First-principles data

## F impurity at the bcc W Σ9 (114)[1$\bar{1}$0] symmetric tilt GB, interstitial impurity, 1.17 impurity atoms per nm²
PBEsol + Landauer transport results
remark: the same calculation in r2SCAN missed its lab check on pure metals' clean boundaries; may not be converged
specific resistance added to the clean boundary's: 0.1 fΩ m²
specific resistance: 1.32 fΩ m²
mean electron reflection probability: 55.7 %
Landauer conductance per area: 0.4220 ×10¹⁵ S/m²

## diamond cubic Si (space group Fd-3m), Pt on Si's site next to S on Si's site, net spin 1 μB at charge -1 and 0 μB at charge -2, in a metastable form at charge -1
HSE06 results
remark: it has rearranged away from the named sites; one charge is never the lowest (negative U); such values missed their lab check
relaxation energy (charge -1, from the geometry of charge -2): 0.09 eV
Huang Rhys factor (charge -1, from the geometry of charge -2): 8.9
effective phonon energy (charge -1, along the -1/-2 configuration coordinate): 11 meV
relaxation energy (charge -2, from the geometry of charge -1): 0.17 eV
Huang Rhys factor (charge -2, from the geometry of charge -1): 11
effective phonon energy (charge -2, along the -1/-2 configuration coordinate): 15 meV

## amorphous In-Ga-Zn oxide (In:Ga:Zn = 1:4:1), Ga atom (bonded to 4 O; 3.48 Å from the defect) (the lower in coupling of 2 such) at an O vacancy (charge +2; the missing O was bonded to 3 Ga; nearest metals Ga at 2.4 Å, Ga at 2.7 Å, Ga at 2.9 Å, Ga at 3.3 Å and Ga at 3.5 Å)
LAK on r²SCAN geometries results
remark: such values missed their lab check; a learned potential made the glass
quadrupole coupling C_Q of ⁷¹Ga: 19.4 MHz

## Mo (space group Im$\bar{3}$m, cubic), W at a substitutional site, supercell with 108 lattice sites
r2SCAN results
magnetic moment of W: 0.00 μB

## amorphous In-Ga-Zn oxide (In:Ga:Zn = 3:2:1), O atom (bonded to 1 In and 2 Ga; 3.08 Å from the defect) at an O vacancy (charge +2; the missing O was bonded to 4 In; nearest metals In at 2.3 Å, In at 2.5 Å, In at 2.6 Å, In at 2.9 Å and In at 3.2 Å)
r2SCAN results
remark: not checked against measurements; a learned potential made the glass; without the cell's charged background, about 0.2 eV higher per unit of positive charge; with the core hole its sign may differ
initial-state O 1s binding-energy shift (relative to its element's mean in the defect-free film): 0.41 eV
initial-state O 1s binding-energy shift (relative to the same atom without the defect): 0.38 eV

## 4H-SiC, P substitutional on Si adjacent to a S substitutional on C, charge-state-specific ground-state geometry
HSE06 results
remark: the pair may not be bound; not checked against measurements
transition level above the valence band top at a hydrostatic volume change of -1.5% (+3/+2): 1.322 eV
transition level above the valence band top at a hydrostatic volume change of +1.5% (+3/+2): 1.275 eV
transition level above the valence band top at -2% biaxial strain in the (001) plane (+3/+2): 1.288 eV
transition level above the valence band top at +2% biaxial strain in the (001) plane (+3/+2): 1.112 eV
transition level above the valence band top at -1% strain under uniaxial stress along [100] in the most favourable orientation (+3/+2): 1.224 eV
transition level above the valence band top at +1% strain under uniaxial stress along [100] in the most favourable orientation (+3/+2): 1.232 eV

## bare CoSi2(111), ending in a Si-Co-Si trilayer, ordered monolayer of the amine C18H39N (R-NH2 → RNH2*, R = octadecyl), 3.28 molecules/nm², 2 per cell
BEEF-vdW on rev-vdW-DF2 geometries results
remark: not checked against measurements
reaction energy per molecule (from the uncoated surface and the gas, negative if favourable): -1.72 eV
work function of the uncoated surface: 5.37 eV

## gaseous Sn(NEtMe)2, name: bis(ethylmethylamido)tin
G0W0@ωB97X-D3(BJ)//ωB97X-D3(BJ) results
remark: not checked against measurements
binding energy of occupied level 8 (counted from the highest, with levels of like energy grouped): 13.7 eV
binding energy of occupied level 9 (counted from the highest, with levels of like energy grouped): 14.4 eV
binding energy of occupied level 10 (counted from the highest, with levels of like energy grouped): 14.5 eV
binding energy of occupied level 11 (counted from the highest, with levels of like energy grouped): 15.4 eV
binding energy of occupied level 12 (counted from the highest, with levels of like energy grouped): 15.9 eV
binding energy of occupied level 13 (counted from the highest, with levels of like energy grouped): 16.6 eV

## the aqueous cleavage of the Si-Ge bond of Si(OH)3-Ge(GeH3)3 (a cluster model of SiGe) by HF2⁻, 3 further explicit waters, etchant at 1 mol/L, associative path
PBE0-D3(BJ)/SMD//B3LYP-D4 results
remark: this method missed its lab check; the change with temperature is unreliable; ωB97M-V's barriers for Ge and SiGe are far above those from measured etch rates
log10 of the Eyring rate per bond in s⁻¹ (80 °C, 1 mol/L of etchant): 3.0

## vacuum-separated HfO$_2$ (001) slab containing 4 cation planes and constructed from the non-centrosymmetric orthorhombic structure (space group Pca2_1), polarization along the c axis, (1×2) surface cell, 1 O²⁻ added to the positive side and 1 removed from the negative side per 52 Å²
r²SCAN+rVV10 results
remark: not checked against measurements; it may have no barrier to the lower form; only metastable
mean bond length of O bound to 2 cations (at the polarization's positive face): 1.98 Å
mean Bader charge of O bound to 2 cations (at the polarization's positive face): -1.26 e
mean bond length of O bound to 3 cations (at the polarization's positive face): 2.06 Å
mean Bader charge of O bound to 3 cations (at the polarization's positive face): -1.27 e
mean bond length of O bound to 4 cations (at the polarization's positive face): 2.23 Å
mean Bader charge of O bound to 4 cations (at the polarization's positive face): -1.37 e

## reaction SiH$_3$SiH$_2$* → SiH$_3$* + SiH$_2$* on the Ru/Si termination of CsCl-type RuSi(110) precovered by Si at 8.2 per nm², A = 0.97 nm²
rev-vdW-DF2 results
Si-Si distance in the transition state (breaking bond): 3.04 Å
magnitude of the transition state's imaginary frequency (rigid slab): 13 cm-1
net Bader charge on the adsorbate in the transition state: 0.27 e
zero-point correction to the forward barrier: 0.00 eV

## amorphous phase of In-Ga-Zn-O with 5:1:3 cation stoichiometry, Ga atom (bonded to 4 O at 1.79 to 1.94 Å), pristine, quenched model 5
r²SCAN with semicore states results
remark: such values missed their lab check; a learned potential made the glass; the sign means little, as η is near 1
quadrupole coupling C_Q of ⁷¹Ga: -22.2 MHz